Simulation summary

[PBEsol] H-passivated Si(100)-2×1 surface made up of H–Si–Si–H dimers, band of the antisymmetric C-H stretch of CH3 bonded to C (the higher in wavenumber of 2 such; 4 modes per cell) at the reacting site after the step Si-H* + Ir(acac)3 → Si-Ir(acac)2* + Hacac, simulation cell of 1.2 nm² (remark: not checked against measurements; the product may have lower forms): IR band intensity per simulation cell (electric field along the surface normal) = 1.5 km/mol
[r2SCAN+rVV10] hydroxylated α-cristobalite SiO2(101) (single silanols, 4.9 OH/nm²), band of the O-H stretch of weakly hydrogen-bonded OH bonded to Si (one mode per cell) at the reacting site before the step O-Ru(C5H5)* + H2O + H2O → O-Ru(OH)* + CpH + H2O (earlier: RuCp2 binds at O-H and loses Cp as CpH), simulation cell of 1.6 nm² (remark: not checked against measurements): IR band intensity per simulation cell (electric field along the surface normal) = 11 km/mol
[PBEsol] β-Si3N4(0001) with 6.0 NH2/nm² and 6.0 NH/nm², band of the scissor of NH2 bonded to Hf (mixed with the scissor of NH2 bonded to Hf and Si; 3 modes per cell) at the reacting site before the step N-H* + N-Hf(NH2)3* → (N)2Hf(NH2)2* + NH3 (earlier: HfCl4 binds at N-H and loses Cl as HCl, then NH3 replaces the grafted group's Cl with NH2, releasing HCl (three times)), simulation cell of 1.5 nm² (remark: not checked against measurements): IR band intensity per simulation cell (electric field along the surface normal) = 12 km/mol
[r2SCAN+rVV10] a-InGaZnO4 terminated by OH at an areal density of 6.9 nm⁻², band of the bend of OH bonded to two Zn (mixed with the bend of OH bonded to Ga and In; the lower in wavenumber of 2 such; one mode per cell) at the reacting site before the step O-SiH2(NEt2)* + H2O → O-SiH2(OH)* + HNEt2 (earlier: SiH2(NEt2)2 binds at O-H and loses NEt2 as HNEt2), simulation cell of 1.2 nm² (remark: not checked against measurements; one small patch, and a learned potential made the glass): IR band intensity per simulation cell (electric field along the surface normal) = 0.9 km/mol